DFT results

At the transition-state theory on rev-vdW-DF2//r2SCAN+rVV10 level, the reaction Mo(CO)6 → MoC6O6(NH2)* (in which the surface's Si-N bond parts, with what it took from the surface in brackets) at a full inhibitor layer of acetic acid (bound by AcOH + NH2* → C2H3O2* + NH3; 4.3 per nm²) on amorphous Si3N4 film surface with NH2 and NH site densities of 4.3 and 4.3 nm⁻², respectively (1.16 nm² cell, gas at 10 Pa) (remark: not checked against measurements; its edge-sharing tetrahedra may be unusually reactive; one patch of a glass that a learned potential made; the slab has a lower form; with estimated vibrations) shows a log10 of the first-order rate constant for reaction of the adsorbed species, in s⁻¹, at 250 °C of -4.1. At the transition-state theory on rev-vdW-DF2//r2SCAN+rVV10 level, the reaction Hf(NMe2)4 → Hf(NMe2)3* + NMe2* (Hf(NMe2)4 = tetrakis(dimethylamido)hafnium) at a full inhibitor layer of methanethiol (bound by MeSH → CH3S* + ½ H2; 8.1 per nm²), less one molecule per cell, on clean W(110) surface (1.48 nm² cell, gas at 10 Pa) (remark: not checked against measurements; a higher saddle may lie on the way; an unconfirmed saddle; the inhibitors move aside, over an unknown barrier; the reference layer relaxed to a lower form; with estimated vibrations) shows a log10 of the first-order rate constant for reaction of the adsorbed species, in s⁻¹, at 250 °C of -25.4. According to transition-state theory on rev-vdW-DF2//r2SCAN+rVV10, the reaction Ru(acac)2(CO)2 → Ru(acac)2(CO)* + CO* (Ru(acac)2(CO)2 = bis(acetylacetonato)dicarbonylruthenium) on clean Ru(0001) surface (1.57 nm² cell, gas at 10 Pa) (remark: this method missed its lab check on sticking probabilities; the adsorbed molecule has a nearly broken bond) has a log10 of the first-order rate constant for reaction of the adsorbed species, in s⁻¹, at 250 °C of 8.7. According to transition-state theory on rev-vdW-DF2//r2SCAN+rVV10, the reaction O-H* + HfCl4 → O-HfCl3* + HCl at a full inhibitor layer of butylphosphonic acid (bound by BuPO3H2 + OH* → PC4H10O3* + H2O; 3.4 per nm²), less one molecule per cell, on amorphous TiO2 film surface with an areal OH density of 4.1/nm² (1.46 nm² cell, gas at 10 Pa) (remark: not checked against measurements; from a constrained structure, not a true saddle; one patch of a glass that a learned potential made; the products lie above the transition state; the reference layer relaxed to a lower form; with estimated vibrations) has a log10 of the first-order rate constant for reaction of the adsorbed species, in s⁻¹, at 250 °C of -5.1. According to transition-state theory on HSE06-D3(BJ)//r2SCAN+rVV10, the reaction [C4H12NSi]* + Ru(C6H6)(chd) → [C4H12NSi]Ru(C6H6)* + chd (Ru(C6H6)(chd) = (benzene)(1,3-cyclohexadiene)ruthenium) at a full inhibitor layer of bis(dimethylamino)dimethylsilane (bound by SiMe2(NMe2)2 + H* → SiC4H12N* + C2H7N; 2.1 per nm²), less one molecule per cell, on amorphous SiO2 film surface with an areal OH density of 4.1/nm² (1.45 nm² cell, gas at 10 Pa) (remark: not checked against measurements; a spectator ligand has slipped on or left its metal; an unconfirmed saddle; one patch of a glass that a learned potential made; the reference layer relaxed to a lower form; the slab has a lower form; with estimated vibrations) has a log10 of the first-order rate constant for reaction of the adsorbed species, in s⁻¹, at 250 °C of -14.9. According to transition-state theory on ωB97M-V//r2SCAN+rVV10, the reaction O-H* + Hf(MeCp)2Me(OMe) → O-Hf(MeCp)2(OMe)* + CH4 (Hf(MeCp)2Me(OMe) = methoxo(methyl)bis(methylcyclopentadienyl)hafnium) at a full inhibitor layer of trimethoxy(propyl)silane (bound by Si(nPr)(OMe)3 + H* → SiC5H13O2* + CH4O; 2.5 per nm²) on amorphous HfO2 with 6.7 OH per nm² (1.19 nm² cell, gas at 10 Pa) (remark: not checked against measurements; from a constrained structure, not a true saddle; one patch of a glass that a learned potential made; with estimated vibrations) has a log10 of the first-order rate constant for reaction of the adsorbed species, in s⁻¹, at 250 °C of -38.3. According to transition-state theory on HSE06-D3(BJ)//r2SCAN+rVV10, the reaction HfCp2Cl2 → Hf(C5H5)2Cl* + Cl* (HfCp2Cl2 = dichlorobis(cyclopentadienyl)hafnium) on amorphous WO3 with 4.1 OH/nm² (model of the native oxide on W) (1.46 nm² cell, gas at 10 Pa) (remark: r2SCAN+rVV10 missed its lab check on sticking probabilities; a lower path may exist; one patch of a glass that a learned potential made; with estimated vibrations) has a log10 of the first-order rate constant for reaction of the adsorbed species, in s⁻¹, at 250 °C of 8.1. According to transition-state theory on rev-vdW-DF2//r2SCAN+rVV10, the reaction [C6H5O]* + MoO2Cl2 → Cl* + [C6H5O]MoO2Cl* at a full inhibitor layer of phenol (bound by phenol → C6H5O* + ½ H2; 2.6 per nm²) on clean Mo(110) surface (1.54 nm² cell, gas at 10 Pa) (remark: not checked against measurements; from a constrained structure, not a true saddle; the top may be a constrained point on the way into the layer; with estimated vibrations) has a log10 of the first-order rate constant for reaction of the adsorbed species, in s⁻¹, at 400 °C of 5.0. At the transition-state theory on rev-vdW-DF2//r2SCAN+rVV10 level, the reaction C3H9Si* + H2O → C3H10OSi + H* at a full inhibitor layer of (dimethylamino)trimethylsilane (bound by SiMe3(NMe2) + H* → SiC3H9* + C2H7N; 2.8 per nm²) on Cu2O(100) with 5.6 bridging OH per nm² (a model of copper's native oxide) (1.43 nm² cell, gas at 10 Pa) (remark: r2SCAN+rVV10 missed its lab check on layers' densities and losses; with estimated vibrations) shows a log10 of the first-order rate constant for reaction of the adsorbed species, in s⁻¹, at 250 °C of 2.9. According to transition-state theory on rev-vdW-DF2//r2SCAN+rVV10, the reaction Hf(OiPr)4 → C12H27HfO4* + H* (by C-H scission, with the H going to the surface's N; Hf(OiPr)4 = tetraisopropoxohafnium) on clean (100)-oriented TiN surface (1.78 nm² cell, gas at 10 Pa) (remark: this method missed its lab check on sticking probabilities) has a log10 of the first-order rate constant for reaction of the adsorbed species, in s⁻¹, at 250 °C of 1.2. At the transition-state theory on HSE06-D3(BJ)//r2SCAN+rVV10 level, the reaction Mo(CO)6 → Mo(CO)5* + CO at a full inhibitor layer of hexafluoroacetylacetone (enol) (bound by Hhfac + OH* → C5HO2F6* + H2O; 2.7 per nm²) on amorphous Al2O3 with 7.2 OH per nm² (1.11 nm² cell, gas at 10 Pa) (remark: not checked against measurements; from a constrained structure, not a true saddle; one patch of a glass that a learned potential made; the slab has a lower form; with estimated vibrations) shows a log10 of the first-order rate constant for reaction of the adsorbed species, in s⁻¹, at 250 °C of -63.3. At the transition-state theory on optB88-vdW//r2SCAN+rVV10 level, the reaction O-H* + MoOCl4 → O-MoCl4(OH)* on amorphous MoO3, OH coverage 4.1 nm⁻² (native MoOx model) (1.46 nm² cell, gas at 10 Pa) (remark: r2SCAN+rVV10 missed its lab check on sticking probabilities; an upper limit; from a constrained structure, not a true saddle; one patch of a glass that a learned potential made; with estimated vibrations) shows a log10 of the first-order rate constant for reaction of the adsorbed species, in s⁻¹, at 250 °C of 1.2.